Calculated properties

Within r2SCAN+D3(BJ), a nitrogen-on-selenium substitution (N_{Se}) (site 3 of 5) in trigonal Hf3Se10Ti2 (P-3m1) (1/30 substitution) is found to have a computed energy gap between occupied and unoccupied states of 0.000 eV.